First-principles data

Compound, Symmetry, System, Functional, Remark, Result
SSeW, Cm, "freestanding sheet, 3 monolayers", DFT-LDA, -, hole mass (harmonic mean over directions) 0.793 m_e
STeW, C2/m, -, rev-vdW-DF2, -, hole mass (harmonic mean over directions) 1.027 m_e
GaInN4Sc2, Pmm2, -, r2SCAN meta-GGA, doubtful, hole mass (harmonic mean over directions) 0.583 m_e
NaAgGeS3, P21, -, rSCAN, -, hole mass (harmonic mean over directions) 1.258 m_e
In2SeS, P3m1, -, PBE+D3(BJ), -, hole mass (harmonic mean over directions) 0.174 m_e
AsGaILi, R3m, -, GGA-PBE, doubtful, hole mass (harmonic mean over directions) 0.160 m_e
AlFeLa2O6, R-3, -, GGA-PBE, not the ground state; doubtful, hole mass (harmonic mean over directions) 2.184 m_e
Al2GaInN12Sc8, P-1, -, GGA-PBE, -, hole mass (harmonic mean over directions) 0.693 m_e; shear modulus (Hill average) 126.3 GPa; Young's modulus (Hill average) 313.2 GPa; highest zone-centre vibration of the computed cell 685.2 cm⁻¹; energy of mixing from Sc4InAlN6 and Sc4GaAlN6 in the C2/m structure 5.025 meV/atom; Poisson's ratio (Hill average) 0.240
O16Pb3Sn9, C222, -, GGA-PBEsol, doubtful: the gap is so narrow that the bands may be inverted, hole mass (harmonic mean over directions) 0.860 m_e
AlInN5Sc3, Cm, -, GGA-PBEsol, -, hole mass (harmonic mean over directions) 0.502 m_e; shear modulus (Hill average) 141.1 GPa; Young's modulus (Hill average) 346.5 GPa; Poisson's ratio (Hill average) 0.228; longitudinal speed of sound in a polycrystal 8.716 km/s
Mo4SSe3Te4, -, freestanding sheet, GGA-PBE, doubtful, hole mass (harmonic mean over directions) 6.914 m_e
AlInO3, R3c, -, r2SCAN meta-GGA, -, hole mass (harmonic mean over directions) 2.757 m_e; highest zone-centre vibration of the computed cell 698.3 cm⁻¹
alpha-germanium monoselenide, Pnma, "freestanding sheet, 4 monolayers", DFT-LDA, -, hole mass (harmonic mean over directions) 0.318 m_e
Al5As5InP, Pm, -, WC, -, hole mass (harmonic mean over directions) 0.231 m_e
MoSSe, C2/m, "freestanding sheet, 1L", rev-vdW-DF2, -, hole mass (harmonic mean over directions) 0.627 m_e
KO3RbSn2, R-3m, -, GGA-PBE, -, hole mass (harmonic mean over directions) 0.170 m_e